Simulation summary

Mo5Ru3Ni2 (Cm, #8)
functional: HSE06
calculated E_gap: 0.0 eV

LaAsS (Pnma)
functional: LDA
calculated E_gap: 0.0 eV

MgZn5S4Se2 (P3m1, #156), at p = 2 GPa
functional: GW (G0W0@HSE06)
calculated E_gap: 3.4 eV

PrAuAl3 (I4mm, #107)
functional: HSE06
calculated E_gap: 0.0 eV

NaGaCr2O8 (C2/m, #12)
functional: HSE06
calculated E_gap: 3.7 eV

Nb2WSi3C6 (P3m1, #156), under uniaxial strain of +1% in the [1-100] direction
functional: HSE06
calculated E_gap: 0.0 eV

W3Mo2Ru5 (P4/mmm, #123)
functional: r2SCAN+D3(BJ)
calculated E_gap: 0.0 eV

Cd2Mg3S3Se2 (Imm2)
functional: r²SCAN
calculated E_gap: 2.4 eV

Sc2RuCu (Fm-3m)
functional: r²SCAN
calculated E_gap: 0.0 eV

Zr2TiCo2Si3 (Cmc21, #36), (001)-plane biaxial strain: +2%, cell clamped out of plane
functional: r²SCAN
calculated E_gap: 0.0 eV

V6RuCo (Pm-3), +1% uniaxial strain along [001], other dimensions held
functional: r²SCAN
calculated E_gap: 0.0 eV

LuAgO2 (P63/mmc, #194)
functional: HSE06
calculated E_gap: 3.7 eV

Nb4TiC3 (P63/mmc), at 16 GPa
functional: r²SCAN
calculated E_gap: 0.0 eV

Ni3AgCuGa3 (Pmm2, #25), at p = 12 GPa
functional: LDA
calculated E_gap: 0.0 eV

Ta7V (Pmmm, #47)
functional: PBEsol+DMFT
calculated E_gap: 0.0 eV

Hf3Ir (Pm-3n, #223)
functional: GGA-PBEsol
calculated E_gap: 0.0 eV